DFT results

1. RbMnSn$_{2}$Cl$_{8}$ (space group P$\bar{1}$): HSE06 hybrid DFT computed least direct gap 1.55 eV, computed band gap with spin-orbit coupling 1.43 eV